{"compound": "(100) orthorhombic Cl1 Cs1 O3 surface", "space_group": "Pmn2_1", "system": "film 9.8 angstroms in thickness", "method": "PW91", "VBM depth below vacuum [eV]": 5.94}
{"compound": "monoclinic S2 Se2 Sn1 Zr1", "space_group": "Pm", "system": "atomically thin sheet, 2-layer", "method": "HSE06", "remark": "doubtful", "VBM depth below vacuum [eV]": 6.61}
{"compound": "Pt1 S4 Sn1", "system": "atomically thin sheet", "method": "PBEsol", "VBM depth below vacuum [eV]": 6.12}
{"compound": "(110) zinc-blende boron antimonide surface", "system": "film 7.5 angstroms in thickness", "method": "HSEsol", "VBM depth below vacuum [eV]": 5.25}
{"compound": "SrHfSbBi", "space_group": "R3m", "system": "(11-20) surface, 4.3 Å film", "method": "PBEsol", "VBM depth below vacuum [eV]": 4.21}
{"compound": "(11-20) trigonal Ge2 Se2 Sn1 Te1 surface", "space_group": "P3m1", "system": "film 4.2 angstroms in thickness", "method": "HSE06@PBE", "VBM depth below vacuum [eV]": 5.28}
{"compound": "Bi1 S3 Sb3 Te3", "system": "atomically thin sheet", "method": "PBE", "remark": "doubtful", "VBM depth below vacuum [eV]": 4.98}
{"compound": "orthorhombic ordered GeSe0.75Te0.25", "space_group": "Cmc2_1", "system": "atomically thin sheet, layer count 1", "method": "LAK", "remark": "doubtful", "VBM depth below vacuum [eV]": 4.32}
{"compound": "2H-tungsten ditelluride", "system": "atomically thin sheet, layer count 1", "method": "HSEsol", "VBM depth below vacuum [eV]": 5.10}
{"compound": "rhombohedral ordered In0.5Ga0.5S0.5Se0.5", "space_group": "R3m", "system": "atomically thin sheet, 2-layer", "method": "PBE+D3(BJ)", "remark": "doubtful", "VBM depth below vacuum [eV]": 5.30}
{"compound": "(11-20) trigonal Al1 As3 In2 surface", "space_group": "P3m1", "system": "film 4.3 angstroms in thickness", "method": "HSE06", "VBM depth below vacuum [eV]": 5.71}
{"compound": "(100) tetragonal scandium phosphate surface", "space_group": "I-4", "system": "film 8.6 angstroms in thickness", "method": "PBE0", "VBM depth below vacuum [eV]": 8.29}
{"compound": "aluminum nitride", "system": "atomically thin sheet", "method": "r2SCAN", "VBM depth below vacuum [eV]": 5.55}
{"compound": "2H-tin disulfide", "space_group": "P-3m1", "system": "atomically thin sheet, layer count 1", "method": "PBEsol+D3(BJ)", "VBM depth below vacuum [eV]": 6.74, "measured": "SnS2 (P-3m1): ionisation energy 6.44 eV (single crystal, 300 K, slight surface contamination, possible band bending, XPS)"}
{"compound": "(010) monoclinic ordered Sr0.6Ca0.4O surface", "space_group": "C2/m", "system": "film 5.2 angstroms in thickness", "method": "LDA", "VBM depth below vacuum [eV]": 3.39}
{"compound": "(010) orthorhombic Hg2 Te3 Zn1 surface", "space_group": "Imm2", "system": "film 20.6 angstroms in thickness", "method": "PBE", "VBM depth below vacuum [eV]": 4.97}